r2SCAN+rVV10 run on Cl/Si(001)-(2×1) with rebonded SB-type steps, reaction H2(g) + Cl* → H* + HCl(g) (exchange with a surface group; the two bonds swap partners) at a surface Si atom that is rebonded to a step, A = 4.73 nm² per surface cell finished: d(H–Si) at the TS (bond formed) = 1.74 Å, d(H–Cl) at the TS (bond formed) = 1.85 Å, transition-state interatomic distance of the H–H bond broken in the reaction = 0.86 Å, R(Si-Cl) in the transition-state geometry, bond broken = 2.64 Å, lower bound on the magnitude of the imaginary frequency at the transition state = 555 cm⁻¹